Simulation summary

1. single F-for-O substitution in a low-density model of amorphous InGaZnO4 at 5.53 g/cm³, charge +1, as a fluoride ion, with F bonded to Ga at 1.93 Å, In at 2.22 Å, In at 2.46 Å: r²SCAN (remark: a learned potential made the glass) wavenumber of the highest harmonic normal mode of the defect in a frozen host 412 1/cm, Bader charge of that F -0.81 e